Calculated properties

Within r2SCAN+rVV10, trigonal PbAuInO5 (space group P3m1) is found to have a mass density of 9.57 g cm⁻³, an energy relative to the most stable decomposition products of 206 meV/atom, a crystal binding energy relative to isolated atoms of 3.84 eV per atom and a density of states at the Fermi level of 0.10 per eV per atom.

LiSrCuO2 (space group I4/mmm) was studied in DFT (r2SCAN), where its mass density equals 4.44 g cm⁻³, its energy relative to the most stable decomposition products equals 217 meV/atom and its crystal binding energy relative to isolated atoms equals 4.36 eV per atom.

Within DFT (r2SCAN), Sc4SiS3 (space group I4/mmm) is found to have a mass density of 3.42 g cm⁻³, an energy relative to the most stable decomposition products of -5 meV/atom and a density of states at the Fermi level of 0.37 per eV per atom.

orthorhombic CuRuO5 (space group P21212) was studied in r2SCAN+rVV10, where its mass density equals 5.29 g cm⁻³, its energy relative to the most stable decomposition products equals 53 meV/atom, its crystal binding energy relative to isolated atoms equals 4.33 eV per atom and its density of states at the Fermi level equals 0.25 per eV per atom.

CrAu7Bi (space group C2/m) was studied in DFT (r2SCAN), where its mass density equals 15.58 g cm⁻³, its energy relative to the most stable decomposition products equals 21 meV/atom, its crystal binding energy relative to isolated atoms equals 3.33 eV per atom and its density of states at the Fermi level equals 0.31 per eV per atom.

Within DFT (r2SCAN), tetragonal barium oxide (BaO) (space group P42/mnm) is found to have a mass density of 4.71 g cm⁻³, an energy relative to the most stable decomposition products of 96 meV/atom and a crystal binding energy relative to isolated atoms of 5.10 eV per atom. In the lab, BaO (Fm-3m) shows a cohesive energy of 235 kcal/mol (six-coordinate structure). In the lab, BaO (rock salt, Fm-3m) shows a density of 6.001 g/cm³ (296 K, X-ray density).

Within DFT (PBEsol), half-Heusler TiIrAs is found to have a mass density of 10.33 g cm⁻³ and an energy relative to the most stable decomposition products of -9 meV/atom.

tetragonal ZnFe2GeN4 (space group I-42m) was studied in DFT (r2SCAN), where its mass density equals 5.62 g cm⁻³, its energy relative to the most stable decomposition products equals 43 meV/atom and its crystal binding energy relative to isolated atoms equals 4.43 eV per atom.